Calculated properties

crystal & system & method & remark & E$_{HOMO}$ − E$_{HOMO}$(polar Pca2_1 phase), anion-aligned [eV] & ΔE$_C$ relative to the polar Pca21 phase (aligned at the anions) [eV] \\
\hline
ZrO$_2$ (tetragonal, P42/nmc) with [Al] = 12.5% of cation sites, compensating [V_O] = 3.12% of O sites and the dopants filling consecutive cation planes normal to the FE-phase b axis one by one & supercell of Zr$_{28}$Al$_4$O$_{62}$, σ$_{ij}$ = 0 for all components & HSE06 on r2SCAN+rVV10 geometries & not checked against measurements; the polar phase is strongly distorted & -0.04 & 0.21 \\
Ca-W co-doped m-ZrO$_2$ (P21/c), 3.12 cat% Ca and 3.12 cat% W & fully relaxed, single Zr$_{30}$CaWO$_{64}$ SQS & HSE06 on r2SCAN+rVV10 geometries & not checked against measurements & -0.03 & -0.12 \\
tetragonal (P42/nmc) HfO2 with Sr on 6.25% of the cation sites and compensating vacancies on 3.12% of the O sites, with the dopants filling adjacent cation planes in turn, normal to the polar phase's c axis & stress-free, Hf30Sr2O62 cell & HSE06 on r2SCAN+rVV10 geometries & not checked against measurements; the tetragonal cell is distorted, and is tetragonal only on average & 0.10 & 0.41 \\
Ag-doped, O-deficient tetragonal Hf$_{0.5}$Zr$_{0.5}$O$_2$ (P42/nmc) with Ag on 6.25% of cation sites and compensating vacancies on 4.69% of O sites & fully relaxed, single Hf$_{15}$Zr$_{15}$Ag$_2$O$_{61}$ SQS & HSE06 on r2SCAN+rVV10 geometries & not checked against measurements; the tetragonal cell is distorted, and is tetragonal only on average & -0.04 & 0.64 \\
tetragonal HfO$_2$ in P42/nmc with Al at 3.12% and Y at 3.12% of the cation sites and O vacancies at 1.56% of the O sites for charge neutrality & fully relaxed, single Hf$_{30}$AlYO$_{63}$ SQS & HSE06 on r2SCAN+rVV10 geometries & not checked against measurements; the tetragonal cell is distorted, and is tetragonal only on average & -0.06 & 0.64 \\
lanthanum and phosphorus co-doped HfO$_2$, antipolar orthorhombic phase (Pbca), at 6.25% and 6.25% of cation sites, respectively & fully relaxed, single Hf$_{28}$La$_2$P$_2$O$_{64}$ SQS & HSE06 on r2SCAN+rVV10 geometries & not checked against measurements; the polar phase is strongly distorted & 0.24 & -0.10 \\
tetragonal HfO$_2$:Al,Mo (P42/nmc, 6.25% Al and 3.12% Mo relative to all cations) & fully relaxed, single Hf$_{29}$Al$_2$MoO$_{64}$ SQS & HSE06 on r2SCAN+rVV10 geometries & not checked against measurements; the tetragonal cell is distorted, and is tetragonal only on average & -0.16 & 0.30 \\
antipolar orthorhombic (Pbca) HfO2 with Gd on 6.25% of the cation sites and F on 3.12% of the anion sites & stress-free, one quasi-random Hf30Gd2O62F2 cell & HSE06 on r2SCAN+rVV10 geometries & not checked against measurements; 4f levels left out & -0.13 & -0.20 \\
antipolar orthorhombic (Pbca) Hf$_{0.25}$Zr$_{0.75}$O$_2$ doped with 12.5 cat.% Y, charge-compensated by oxygen vacancies on 3.12% of the O sites & fully relaxed, single Zr$_{21}$Hf$_7$Y$_4$O$_{62}$ SQS & HSE06 on r2SCAN+rVV10 geometries & not checked against measurements; a more distorted form of the stress-free polar phase is lower & -0.11 & 0.00 \\
antipolar orthorhombic (Pbca) HfO$_2$ doped with 6.25 cat.% Tm, charge-compensated by oxygen vacancies on 1.56% of the O sites & fully relaxed, single Hf$_{30}$Tm$_2$O$_{63}$ SQS & HSE06 on r2SCAN+rVV10 geometries & not checked against measurements; 4f levels left out & -0.13 & 0.37 \\
Zn-Mo co-doped m-ZrO$_2$ (P21/c), 6.25 cat% Zn and 6.25 cat% Mo & fully relaxed, single Zr$_{28}$Zn$_2$Mo$_2$O$_{64}$ SQS & HSE06 on r2SCAN+rVV10 geometries & not checked against measurements & -0.03 & -0.05 \\
Pr-doped monoclinic Hf$_{0.5}$Zr$_{0.5}$O$_2$ (P21/c) with Pr on 18.8% of cation sites and charge-compensating vacancies on 4.69% of O sites & fully relaxed, single Hf$_{13}$Zr$_{13}$Pr$_6$O$_{61}$ SQS & HSE06 on r2SCAN+rVV10 geometries & not checked against measurements; the polar phase is strongly distorted; the monoclinic phase is strongly distorted; 4f levels left out & 0.02 & 0.04 \\
Ca-doped, O-deficient tetragonal Hf$_{0.75}$Zr$_{0.25}$O$_2$ (P42/nmc) with Ca on 6.25% of cation sites and compensating vacancies on 3.12% of O sites & fully relaxed, single Hf$_{23}$Zr$_7$Ca$_2$O$_{62}$ SQS & HSE06 on r2SCAN+rVV10 geometries & not checked against measurements; the tetragonal cell is distorted, and is tetragonal only on average & -0.01 & 0.59 \\
HfO$_2$ (tetragonal, P42/nmc) with [La] = 12.5% of cation sites, compensating [V_O] = 3.12% of O sites and the dopants filling consecutive cation planes normal to the FE-phase b axis one by one & supercell of Hf$_{28}$La$_4$O$_{62}$, σ$_{ij}$ = 0 for all components & HSE06 on r2SCAN+rVV10 geometries & not checked against measurements; the tetragonal cell is distorted, and is tetragonal only on average & 0.00 & 0.49 \\
antipolar orthorhombic (Pbca) Hf$_{0.5}$Zr$_{0.5}$O$_2$ doped with 18.8 cat.% Tb, charge-compensated by oxygen vacancies on 4.69% of the O sites & fully relaxed, single Hf$_{13}$Zr$_{13}$Tb$_6$O$_{61}$ SQS & HSE06 on r2SCAN+rVV10 geometries & not checked against measurements; the polar phase is strongly distorted; a more distorted form of the stress-free polar phase is lower; the antipolar phase is strongly distorted; a more distorted form of the stress-free antipolar phase is lower; 4f levels left out & 0.02 & 0.11 \\
antipolar orthorhombic (Pbca) Hf$_{0.75}$Zr$_{0.25}$O$_2$ doped with 6.25 cat.% Mg, charge-compensated by oxygen vacancies on 3.12% of the O sites & fully relaxed, single Hf$_{23}$Zr$_7$Mg$_2$O$_{62}$ SQS & HSE06 on r2SCAN+rVV10 geometries & not checked against measurements & -0.06 & 0.05 \\